Computed values

Formula, Symmetry, Functional, Result, measured
ordered BeTe0.75Se0.25, P-4m2, r²SCAN+rVV10, bulk modulus 65 GPa, -
Ba5B4TeO14, P4/mnc, HSE06, calculated least direct gap 4.73 eV, -
beta-PbO, -, G0W0 with spin-orbit coupling, calculated band gap 3.1 eV, band gap 2.8 eV (massicot)
BaZnOSe, P63mc, "HSE06, with r²SCAN's spin-orbit correction", calculated band gap in the cell 3.04 eV, -
LiPF6, R-3, r²SCAN+rVV10, net moment 0.0 μB per atom, -
Fe5Ni4, I4/mmm, r²SCAN, net moment 1.9 μB per atom, -
ScNi3Si2, P6/mmm, r²SCAN, density 5.97 g/cm³; energy above competing phases 52 meV/atom; cohesive energy 5.26 eV/atom; states at Fermi level 0.59 per eV per atom, -
KFe4Si3O12, P1, r²SCAN+U, calculated least direct gap 1.78 eV, -